First-principles data

[r2SCAN] PbSe [Fm-3m], cleavage on the (100) plane (remark: this method missed its lab check; leaves out plastic flow and lattice trapping): Griffith K_Ic for the least tough crack-front direction = 0.203 MPa m^0.5, mode I critical stress intensity factor from the Griffith criterion, maximized over crack-front directions = 0.206 MPa m^0.5